Q: What does r2SCAN meta-GGA give for a Zn atom (bonded to 4 O at 1.93 to 2.00 Å) in amorphous InGaZnO₄ generated with a cooling rate of 3 K/ps (defect-free, quenched sample 7) (remark: such values missed their lab check; a learned potential made the glass)?
A: The C_Q(⁶⁷Zn) is -11.7 MHz and the η_Q is 0.68.

Q: What does r2SCAN meta-GGA give for a Zn atom (bonded to 5 O; 2.77 Å from the defect) at an O vacancy (charge +2; the missing O was bonded to 3 In and 1 Zn; nearest metals Zn at 2.1 Å, In at 2.4 Å, In at 2.6 Å, In at 2.7 Å and Zn at 2.8 Å) in non-crystalline In-Zn oxide of metal composition In:Zn = 1:1 (remark: such values missed their lab check; a learned potential made the glass)?
A: The C_Q(⁶⁷Zn) is -15.2 MHz and the η_Q is 0.70.

Task: estimate the HSE06 on r2SCAN geometries result for a Zn atom (bonded to 4 O at 1.95 to 2.00 Å) in amorphous In-Zn oxide (In:Zn = 1:3) (defect-free, quenched sample 2) (remark: such values missed their lab check; a learned potential made the glass).
Answer: C_Q(⁶⁷Zn) -13.1 MHz

Q: What does r2SCAN meta-GGA give for a Zn atom (bonded to 4 O; 3.49 Å from the defect) at an O vacancy holding one H (charge -1; as H on metal; the missing O was bonded to 1 In and 3 Zn; nearest metals Ga at 1.5 Å, In at 1.8 Å, Zn at 2.5 Å, Zn at 2.6 Å and Zn at 3.3 Å) in In-Ga-Zn oxide (amorphous, 1:1:4 metal atomic ratio) (remark: such values missed their lab check; a learned potential made the glass; metals trap two of the electrons, and in HSE06 such forms are almost never as stable as charge +1)?
A: The C_Q(⁶⁷Zn) is 13.8 MHz and the η_Q is 0.40.

Q: What does r2SCAN meta-GGA give for a Zn atom (bonded to 4 O at 1.97 to 2.05 Å) in In-Ga-Zn oxide (amorphous, 2:1:3 metal atomic ratio) (defect-free, quenched sample 2) (remark: such values missed their lab check; a learned potential made the glass; the sign means little, as η is near 1)?
A: The C_Q(⁶⁷Zn) is -10.9 MHz and the η_Q is 0.90.

Q: What does LAK on r2SCAN geometries give for a Zn atom (bonded to 4 O; 3.86 Å from the defect) at an O vacancy (charge 0; the missing O was bonded to 1 In and 2 Ga; nearest metals Ga at 1.5 Å, Ga at 1.6 Å, In at 2.3 Å, Zn at 3.1 Å and Ga at 3.4 Å) in amorphous In-Ga-Zn oxide (In:Ga:Zn = 1:1:2) (remark: such values missed their lab check; a learned potential made the glass)?
A: The C_Q(⁶⁷Zn) is -22.0 MHz.

Q: What does HSE06 on r2SCAN geometries give for a Zn atom (bonded to 4 O at 1.90 to 2.07 Å) in In-Ga-Zn oxide (amorphous, 1:3:6 metal atomic ratio) (defect-free, quenched sample 4) (remark: such values missed their lab check; a learned potential made the glass; the sign means little, as η is near 1)?
A: The C_Q(⁶⁷Zn) is 21.6 MHz.

Task: estimate the r2SCAN meta-GGA result for a Zn atom (bonded to 5 O at 1.85 to 2.49 Å) in In-Ga-Zn oxide (amorphous, 2:1:1 metal atomic ratio) (defect-free, quenched sample 7) (remark: such values missed their lab check; a learned potential made the glass).
Answer: C_Q(⁶⁷Zn) -36.3 MHz and η_Q 0.59